First-principles data

| compound | space group | functional | remark | formation energy [eV atom⁻¹] | measured |
|---|---|---|---|---|---|
| Ni2RuSi6 | Immm | DFT (PBE) | - | -0.36 | - |
| Co6MoNb | P-6m2 | r2SCAN meta-GGA | - | 0.05 | - |
| TaMo3S8 | P-6m2 | DFT (PBEsol) | doubtful: it includes the strain energy of another functional's geometry | -1.17 | - |
| Mo3WTe8 | Imm2 | r²SCAN+rVV10 | doubtful: it includes the strain energy of another functional's geometry | -0.23 | - |
| Al2GaAsSb2 | Imm2 | DFT-LDA | - | -0.24 | - |
| NiPtGeSi | P21/m | PET-OMat-S (machine-learned potential) | - | -0.47 | - |
| CaF2 | Fm-3m | DFT (PBEsol) | - | -3.94 | formation enthalpy = -1219.6 kJ/mol, or -4.2134 eV/atom |
| NbW2C3 | P-3m1 | DFT (PBE) | - | -0.09 | - |
| TaN | P63/mmc | PET-MAD-S 1.6 (machine-learned potential) | - | -1.08 | TaN (hexagonal): formation enthalpy = -251 kJ/mol (298 K) |
| Sc2CO | R-3m | WC | doubtful: it includes the strain energy of another functional's geometry | -2.01 | - |
| Bi2PdPtY2 | R3m | SCAN | doubtful: it includes the strain energy of another functional's geometry | -1.24 | - |
| Cd5Hg5S2Se8 | Cm | PW91 | doubtful: it includes the strain energy of another functional's geometry | -0.40 | - |
| CuPt-ordered GaInAs2 | R3m | PET-OMat-S (machine-learned potential) | - | -0.26 | - |
| CdZn5S6 | Amm2 | SevenNet-0+D3(BJ) (machine-learned potential) | - | -0.52 | - |
| Pb3Ge2Sn | P3m1 | DFT (PBE) | - | 0.21 | - |
| β-quartz SiO2 | - | WC | - | -2.80 | SiO2 (alpha quartz, P3121): formation enthalpy = -910.94 kJ/mol |